| Compound | Functional | Remark | Electron barrier [eV] | Hole barrier [eV] |
|---|---|---|---|---|
| Nb4N5/c-BN(110) interface | r2SCAN with HSE06 band edges | this method failed its lab check | 2.89 | 2.89 |
| film of a-TaO2.14N0.24 on InAs | r2SCAN with hybrid band edges | a learned potential made the glass; this method failed its lab check | 2.483 | 2.064 |
| Bi on BAs(110) | r2SCAN with HSE06 band edges | this method failed a lab check: a barrier's change between two contacts on one III–V crystal; this method failed a lab check: a barrier's change between two nitrides or other such compounds on Si or Ge | 1.43 | 0.34 |
| MoRh3/Ge(100) interface | r2SCAN with HSE06 band edges | this method failed its lab check | 0.65 | 0.01 |